DFT results

Formula  Space group  System  Theory  Remark  Result
CrB-type SrGe  Cmcm  -  DFT (r2SCAN)  -  shear modulus 31 GPa; Young's modulus 74 GPa
NaGeSbTe3(10-13) surface  P3m1  -  r2SCAN+rVV10  -  surface energy 0.37 J/m2
ordered SnSe0.5S0.5  Pmc2_1  -  r2SCAN+rVV10  -  density 5.57 g/cm³; energy above competing phases 5 meV/atom; cohesive energy 3.67 eV/atom
YPdZn  P-62m  -  DFT (r2SCAN)  -  resistivity at 300 K of a square wire 8 nm wide in r2SCAN, with any correction for spin-orbit coupling 42.9 μΩ cm; Drude lifetime of the electrons at 300 K in r2SCAN, with any correction for spin-orbit coupling 6.0 fs; phonon-limited resistivity at 77 K by Ziman's formula 11.36 μΩ cm; plasma energy in r2SCAN, with any correction for spin-orbit coupling 3.82 eV; rise of the phonon-limited resistivity with temperature at 300 K in r2SCAN, with any correction for spin-orbit coupling 0.346 % per K; ratio of the highest to the lowest resistivity by direction in r2SCAN, with any correction for spin-orbit coupling 1.99
iron triantimonide (FeSb3)  Im-3  -  DFT (r2SCAN)  with spin-orbit coupling  energy above competing phases 52 meV/atom
ScB3O6  Ibam  temperature: 300  DFT (r2SCAN)  -  lattice thermal conductivity in its best direction at 300 K by the Boltzmann equation in r2SCAN 9.75 W/(m K); mean lattice thermal conductivity with one isotope of each element at 300 K by the Boltzmann equation in r2SCAN 7.34 W/(m K); share of the heat-carrying phonons' scattering that is by four-phonon collisions at 300 K by the Boltzmann equation in r2SCAN 9.9 %; free path beyond which half of the heat is carried at 300 K by the Boltzmann equation in r2SCAN 15.4 nm; lattice thermal conductivity along a at 300 K by the Boltzmann equation in r2SCAN 6.14 W/(m K); lattice thermal conductivity along b at 300 K by the Boltzmann equation in r2SCAN 5.68 W/(m K)
Mg2InPN4  Pmn2_1  temperature: 300  hybrid DFT (HSE06)  -  lattice thermal conductivity along c at 300 K by the Boltzmann equation in HSE06 34.30 W/(m K)
lanthanum arsenate (LaAsO4)  I4_1/amd  -  r2SCAN+rVV10  -  density 5.18 g/cm³; energy above competing phases 26 meV/atom; cohesive energy 5.75 eV/atom
CoTi2O2(PO4)2  P21/c  -  r2SCAN+U  without scattering by spins  lattice thermal conductivity along a at 300 K by the Boltzmann equation in r2SCAN+U 5.11 W/(m K); lattice thermal conductivity along b at 300 K by the Boltzmann equation in r2SCAN+U 4.18 W/(m K); lattice thermal conductivity along c at 300 K by the Boltzmann equation in r2SCAN+U 4.55 W/(m K); lattice thermal conductivity in its best direction at 300 K by the Boltzmann equation in r2SCAN+U 5.53 W/(m K); mean lattice thermal conductivity with one isotope of each element at 300 K by the Boltzmann equation in r2SCAN+U 4.75 W/(m K)
ScNiGa3  Pnma  -  DFT (r2SCAN)  -  width of the hyperbolic range of photon energy 0.00 eV; chroma C* 5; lightness L* 76.1; redness a* 4; yellowness b* -4; least plasma energy over polarisations 2.40 eV
InSb2Se4  R-3m  -  r2SCAN+rVV10  -  bulk modulus 37 GPa
TlTeI3  P1  -  hybrid DFT (HSE06)  -  volume 46.1 Å³/atom